Computed values

compound, symmetry, functional, "electrical resistivity due to phonon scattering at room temperature in the direction of highest conductivity, calculated with r²SCAN [micro-ohm cm]", resistivity ratio of the least conductive to the most conductive direction at the r2SCAN level, ρph(77 K) from Ziman's formula with r2SCAN [micro-ohm cm], "phonon-limited temperature coefficient of resistivity α (r2SCAN, 300 K) [% per K]", r2SCAN Drude scattering time τ at room temperature [fs], Drude plasma frequency calculated with r2SCAN [eV]
La2CF, "P-3m1, trigonal", r2SCAN, 126.99, 4.22, 24.20, 0.38, 8.2, 1.87
CaMg2PdAg2, "P-3m1, trigonal", r2SCAN, 13.51, 1.12, 3.14, 0.342, 7.8, 6.68